crystal  case  theory  ⟨r(Ge–O_lig)⟩ [Å]  d_avg(Ge–OH) [Å]  hydrogen-bond number N_HB (donor: solute, acceptor: outer waters)  H-bond count with outer waters (solute as acceptor)
[Ge(H2SiO4)(OH)4]²⁻ dissolved in water  trigonal bipyramidal, singlet, ligand bound by 1 O, protonated at O ×2; ligand, in any protonation state: silicate  B3LYP-D4/C-PCM with 12 explicit outer waters  1.891  1.841  5  9
[Ge(HO2)(OH)4]− in water  trigonal bipyramidal, singlet, ligand bound by 1 O, protonated at O; ligand, in any protonation state: peroxide  B3LYP-D4/C-PCM with 12 explicit outer waters  2.008  1.825  4  8